Simulation summary

Pu₅Ir₃ (I4/mcm); r²SCAN; average Bader volume of Pu 20.7 Å^3; average Bader volume of Ir 25.4 Å^3